- *Al(CH3)2Cl → *Al(CH3)2 + *Cl on the Al/Ir-terminated IrAl(110) facet: rev-vdW-DF2 Al-Cl distance in the transition state (breaking bond) 4.57 Å, magnitude of the transition state's imaginary frequency (rigid slab) 53 cm-1, net Bader charge on the adsorbate in the transition state 0.55 e, zero-point correction to the forward barrier -0.02 eV
- bare W(110) surface, reaction Mo(PhEt)2 → C16H19Mo* + H* (by C-H scission; Mo(PhEt)2 = bis(ethylbenzene)molybdenum) at a full inhibitor layer of (dimethylamino)trimethylsilane (bound by SiMe3(NMe2) → SiC5H14N* + ½ H2; 2.0 per nm²), cell footprint 1.48 nm², gas pressure set to 10 Pa: transition-state theory on optB88-vdW//r²SCAN+rVV10 (remark: not checked against measurements; a structure isn't fully relaxed; an unconfirmed saddle; assumes that the H is carried off; other bonds change too; the inhibitors move aside, over an unknown barrier; with estimated vibrations) log10 of the net rate per site in s⁻¹, ignoring competing reactions (150 °C) -13.2, log10 of the net rate per site in s⁻¹, ignoring competing reactions (250 °C) -11.3, log10 of the net rate per site in s⁻¹, ignoring competing reactions (350 °C) -9.9